Simulation summary

| Formula | Space group | Theory | Calculated smallest direct gap [eV] |
|---|---|---|---|
| S5 Se1 Sr6 | C2/m, No. 12 | HISS+SOC | 4.115 |
| Al1 As1 S1 Si1 | P3m1, No. 156 | GAM | 2.216 |